Simulation summary

| compound | case | theory | remark | result |
|---|---|---|---|---|
| bare W(110) | reaction Ru(EtCp)2 → C14H17Ru* + H* (by C-H scission; Ru(EtCp)2 = bis(ethylcyclopentadienyl)ruthenium) at a full inhibitor layer of butanethiol (bound by BuSH → C4H9S* + ½ H2; 6.1 per nm²), less one molecule per cell,, 1.48 nm² cell, gas at 10 Pa | transition-state theory on rev-vdW-DF2//r2SCAN+rVV10 | not checked against measurements; an unconfirmed saddle; assumes that the H is carried off; the reference layer relaxed to a lower form; with estimated vibrations | log10 of the net rate per site in s⁻¹ at 150 °C, for this reaction in the absence of competing ones -12.5; log10 of the net rate per site in s⁻¹ at 250 °C, for this reaction in the absence of competing ones -10.4; log10 of the net rate per site in s⁻¹ at 350 °C, for this reaction in the absence of competing ones -9.0 |
| Cu(100) (clean surface) | reaction RuO4 → RuO3* + O*, 1.01 nm² cell, gas at 10 Pa | transition-state theory on rev-vdW-DF2//r2SCAN+rVV10 | this method missed its lab check on sticking probabilities; a higher saddle may lie on the way; the path was followed in a higher electronic state | log10 of the net rate per site in s⁻¹ at 150 °C, for this reaction in the absence of competing ones 4.3; log10 of the net rate per site in s⁻¹ at 250 °C, for this reaction in the absence of competing ones 4.2; log10 of the net rate per site in s⁻¹ at 350 °C, for this reaction in the absence of competing ones 3.9; log10 of the net rate per site in s⁻¹ at 450 °C, for this reaction in the absence of competing ones 3.5 |
| α-cristobalite SiO2(101) surface with 4.9 OCH3 groups per nm² | reaction OMe* + MoOCl4 → MoOCl4(OMe)* (bound by one of its O in the place of that OMe), 1.63 nm² cell, gas at 10 Pa | transition-state theory on ωB97M-V//r2SCAN+rVV10 | r2SCAN+rVV10 missed its lab check on sticking probabilities; an unconfirmed saddle; the product can fall back, so it assumes a further step that takes 1 s; with estimated vibrations | log10 of the net rate per site in s⁻¹ at 150 °C, for this reaction in the absence of competing ones -13.1; log10 of the net rate per site in s⁻¹ at 250 °C, for this reaction in the absence of competing ones -13.4; log10 of the net rate per site in s⁻¹ at 350 °C, for this reaction in the absence of competing ones -13.6; log10 of the net rate per site in s⁻¹ at 450 °C, for this reaction in the absence of competing ones -13.7 |
| bare TiN(100) | reaction [C4H4N]* + Mo(CO)6 → [C4H4N]Mo(CO)5* + CO at a full inhibitor layer of pyrrole (bound by pyrrole → C4H4N* + ½ H2; 3.9 per nm²), 1.78 nm² cell, gas at 10 Pa | transition-state theory on optB88-vdW//r2SCAN+rVV10 | not checked against measurements; an unconfirmed saddle; other bonds change too; with estimated vibrations | log10 of the net rate per site in s⁻¹ at 150 °C, for this reaction in the absence of competing ones -8.1; log10 of the net rate per site in s⁻¹ at 250 °C, for this reaction in the absence of competing ones -6.9; log10 of the net rate per site in s⁻¹ at 350 °C, for this reaction in the absence of competing ones -6.1 |
| bare noncrystalline HfO2 | reaction [C2H6N]* + Ru(EtCp)2 → EtCp* + [C2H6N]Ru(EtCp) (Ru(EtCp)2 = bis(ethylcyclopentadienyl)ruthenium) at a full inhibitor layer of (dimethylamino)trimethylsilane (bound by SiMe3(NMe2) → SiC3H9* + C2H6N*; 0.8 per nm²), 1.19 nm² cell, gas at 10 Pa | transition-state theory on HSE06-D3(BJ)//r2SCAN+rVV10 | not checked against measurements; an unconfirmed saddle; one patch of a glass that a learned potential made; the separated products may be too high; with estimated vibrations | log10 of the net rate per site in s⁻¹ at 150 °C, for this reaction in the absence of competing ones -33.0; log10 of the net rate per site in s⁻¹ at 250 °C, for this reaction in the absence of competing ones -26.2; log10 of the net rate per site in s⁻¹ at 350 °C, for this reaction in the absence of competing ones -22.1 |
| Ru(0001) (clean surface) | reaction Ni(dmap)2 → C10H23N2NiO2* + H* (by C-H scission; Ni(dmap)2 = bis(1-dimethylamino-2-propoxo)nickel), 1.57 nm² cell, gas at 10 Pa | transition-state theory on optB88-vdW//r2SCAN+rVV10 | r2SCAN+rVV10 missed its lab check on sticking probabilities; its electronic state is in doubt; the adsorbed molecule has a nearly broken bond; with estimated vibrations | log10 of the net rate per site in s⁻¹ at 150 °C, for this reaction in the absence of competing ones 4.2; log10 of the net rate per site in s⁻¹ at 250 °C, for this reaction in the absence of competing ones 4.2; log10 of the net rate per site in s⁻¹ at 350 °C, for this reaction in the absence of competing ones 4.1; log10 of the net rate per site in s⁻¹ at 450 °C, for this reaction in the absence of competing ones 4.1 |
| Mo(110) (clean surface) | reaction Mo(CO)6 → Mo(CO)5* + CO* at a full inhibitor layer of hexafluoroacetylacetone (enol) (bound by Hhfac → C5HO2F6* + ½ H2; 2.6 per nm²), less one molecule per cell,, 1.54 nm² cell, gas at 10 Pa | transition-state theory on optB88-vdW//r2SCAN+rVV10 | not checked against measurements; from a constrained structure, not a true saddle; the top may be a constrained point on the way into the layer; with estimated vibrations | log10 of the net rate per site in s⁻¹ at 250 °C, for this reaction in the absence of competing ones 2.5; log10 of the net rate per site in s⁻¹ at 350 °C, for this reaction in the absence of competing ones 1.6 |